DFT results

[PET-OMAD-S (machine-learned potential)] Ag2CdSiSe4 (I-42m): compression modulus = 56 GPa
[SevenNet-0+D3(BJ) (machine-learned potential)] TiAs2O6H2 (P-3, no. 147): ΔH_f = -1.37 eV/atom
[DFT-PBEsol] Ta-Zn-Al compound TaZnAl2 (I-4m2, no. 119): calculated band-gap energy = 0.00 eV
[DFT-PBEsol] Ca2HfZrO6 (C2/m): ΔH_f = -3.35 eV/atom
[DFT (r2SCAN)] zinc aluminum tin nitride (ZnAl2SnN4) (I-4, no. 82): atomic volume = 11.8 Å³/atom
[DFT-PBEsol] Au3Li (P4/mmm), on the lattice of Au3Zn: lowest zone-centre optic mode frequency (negative when imaginary) = 60.31 1/cm
[DFT-PBEsol] In4PSb3 (R3m, no. 160): atomic volume = 32.2 Å³/atom
[DFT (LDA)] Zr-Ir-Bi compound ZrIrBi (F-43m, no. 216): atomic volume = 21.3 Å³/atom